First-principles data

According to AM05, the V5RhPt4 (1 1 0) surface [#123] (7.6 Å thick layer) has a work function Φ of 4.38 eV.

According to HISS, a neutral interstitial O atom in NiAuZn6 [#123] (calculated in a cell of 32 atoms) has a near-Fermi-level density of states (DOS, window half-width ≈ 0.4 eV) of 0.207 states/eV per atom.

At the r²SCAN+SOC level, a Si-on-P substitution in In4N2PAs [#156] (sublattice concentration 1/4) (remark: doubtful: it includes the strain energy of another functional's geometry) shows a substitution energy E_sub of 1.71 eV.

At the vdW-DF level, the ordered Ba0.75Sr0.25 (1 0 0) surface [#12] (9.2 Å thick layer) (remark: doubtful: it includes the strain energy of another functional's geometry) shows a γ_surf of 0.50 J m-2.

At the PET-OMat-S (machine-learned potential) level, Pb substituting for Ti in L12 TiAl3 [Pm-3m] (1 in 8) shows a substitution energy E_sub of 3.59 eV.

At the r²SCAN+rVV10 level, a Co-on-Al substitution in B2 IrAl (sublattice concentration 1/16) shows a near-Fermi-level density of states (DOS, window half-width ≈ 0.4 eV) of 0.195 states/eV per atom, a spin polarization ratio near the Fermi energy of -0.93 %, a total spin magnetic moment of the cell of 2.944 Bohr magnetons and a highest spin moment of any atom of 2.116 Bohr magnetons.

At the DFT-r2SCAN level, a Ni-on-Si substitution in ZnSiO3 [#72] (sublattice concentration 1/8) (remark: doubtful: it includes the strain energy of another functional's geometry) shows a substitution energy E_sub of 8.85 eV.

At the r²SCAN-L level, Ag substituting for Na (site 1 of 2) in Na2PbCdCl6 [R3] (1 in 8) shows a calculated largest energy gap near the Fermi level of 3.296 eV and a calculated energy separation between the highest filled and lowest empty states of 3.296 eV.

At the DFT-PBEsol level, the neutral Ti vacancy (site 2 of 7) in Ti13Co2 [#2] (calculated in a cell of 30 atoms) shows a near-Fermi-level density of states (DOS, window half-width ≈ 0.4 eV) of 1.389 states/eV per atom.

According to r²SCAN+D3(BJ), ScTe3 [#63] has a lattice parameter along the a axis of 4.232 Å, a lattice constant b of 24.91 Å, a c-axis length of 4.232 Å, a ρ_calc of 6.369 g cm⁻³, an average nearest-neighbor distance ⟨dNN⟩ of 2.993 Å and an average spacing between neighboring layers of 12.46 Å.

According to DFT-PBEsol, the neutral Cs vacancy in Cs3AuO [#194] (calculated in a cell of 30 atoms) has a total spin magnetic moment of the cell of 0.999 Bohr magnetons and a highest spin moment of any atom of 0.200 Bohr magnetons.

At the DFT-r2SCAN level, the VNbO4 (0 1 0) surface [#60] (5.7 Å thick layer) shows a work function Φ of 4.70 eV.

At the HISS level, MoTe2 [#187] (remark: doubtful) shows a harmonic mean of the directional hole effective masses of 0.676 m_0.

According to DFT-HSE06, the Ge3SeTe2 (11-20) surface [#156] (6.1 Å thick layer) (remark: doubtful: it includes the strain energy of another functional's geometry) has a γ_surf of 0.33 J m-2.

At the BEEF-vdW level, the (101) surface of Rb2TeBr4I2 [I4/m] (19.1 Å film) shows an E_vac − E_CBM of 4.12 eV.

At the DFT-r2SCAN level, the neutral Rh vacancy (12-fold site) in Rh3Ge2 [#164] (calculated in a cell of 30 atoms) (remark: doubtful) shows a near-Fermi-level density of states (DOS, window half-width ≈ 0.4 eV) of 0.308 states/eV per atom.

At the r²SCAN+rVV10 level, a freestanding sheet of In2SiS3 [#2] (2 ML) shows an electron band mass of 0.94 m_0.

At the DFT-HSE06 level, a (001) thin film of GdP (ca. 8 Å thick) shows a total magnetic moment per atom of 3.49 μ_B/atom.

According to PET-OMat-S (machine-learned potential), Fe4Co4PtNi [#38] (remark: without LO-TO splitting) has a highest-frequency Γ mode without LO–TO splitting of 280 1/cm.

According to MACE-MPA-0 (machine-learned potential), a neutral Cd vacancy in Mg2CdZnSe4 [P3m1] (32-atom cell, from the pure elements) has a formation enthalpy of 2.31 eV.

At the MACE-MPA-0 (machine-learned potential) level, an Ir-on-In substitution in D022 Pd3In (sublattice concentration 1/8) shows a substitution energy E_sub of 2.39 eV.

At the DFT-PBEsol level, a Pt-on-B substitution in AgBC4N4 [#215] (sublattice concentration 1/4) shows a total spin magnetic moment of the cell of 1 Bohr magnetons and a highest spin moment of any atom of 0.126 Bohr magnetons.

According to MS-PBEl, the neutral Se vacancy (site 5 of 6) in a sheet of TiSnSSe3 (calculated in a cell of 36 atoms) (remark: doubtful) has a work function Φ of 5.39 eV.

According to DFT-PBEsol, Cu2NbVO6 [#146] has a formation energy per atom of -1.89 eV per atom.